AuAsO4 (No. 15) by HSE06@PBE => calculated band gap 3.59 eV
YScInN3 (Imm2), (010) surface, 9.5 Å film by HSEsol => calculated band gap 2.36 eV
PtCo, (001) thin film, thickness ≈ 9 Å, indexed as {10-10} in the underlying hexagonal cell, Si substituted for the outermost Pt by PW91 => calculated band gap 0.00 eV
HfSSe (No. 164) by PBE0@PBE => calculated band gap 2.01 eV
ordered SiSe0.5S1.5 (No. 5) by HSE06@PBE => calculated band gap 3.65 eV
Fe2Ru (No. 69), (100) slab, d_slab = 4.3 Å by GGA-PBE => calculated band gap 0.00 eV
aluminum nitride (AlN) (No. 216) by PBEsol0 => calculated band gap 5.19 eV [observed: band gap = 5.34 eV (zinc blende, indirect)]
Al4CuPt (No. 67) by GGA-PBEsol => calculated band gap 0.00 eV
chalcopyrite BeSiN2 (I-42d), (110) surface, 10.1 Å film by HSE => calculated band gap 3.73 eV
Li2O (Fm-3m), (111) surface, 10.6 Å film by HSE06@PBE => calculated band gap 4.32 eV [observed: bulk Li2O (Fm-3m): band gap = 8.0 eV (single crystal)]
ordered Na0.25Li1.75O (No. 215) by GGA-PBE (remark: doubtful) => calculated band gap 4.44 eV
lutetium niobate (LuNbO4) (No. 4), (001) slab, d_slab = 10.7 Å by GGA-PBEsol => calculated band gap 2.78 eV
ordered W0.75Mo0.25 (No. 65), (010) slab, d_slab = 8.9 Å by WC => calculated band gap 0.00 eV
TiGeO4 (I41/a), (001) surface, 10.2 Å film by GGA-PBEsol => calculated band gap 2.56 eV
HfSnGeSiO8 (P-1) by LDA (remark: doubtful) => calculated band gap 2.30 eV
lead(II) oxide (PbO) (No. 31) by HSE06@PBE => calculated band gap 2.60 eV [observed: PbO (phase not stated): band gap = 1.9 eV (298 K)]